formula & system & method & mean length of the stretching bonds [Å] \\
\hline
alpha-cristobalite SiO2 (101) surface carrying 4.9 × 10¹⁴ single silanols/cm² & band of the O-H stretch of weakly hydrogen-bonded OH bonded to Si (one mode per cell) at the reacting site before the step O-HfCl3* + H → O-HfCl2* + HCl (earlier: HfCl4 binds at O-H and loses Cl as HCl), 1.6 nm² cell & PBEsol & 0.979 \\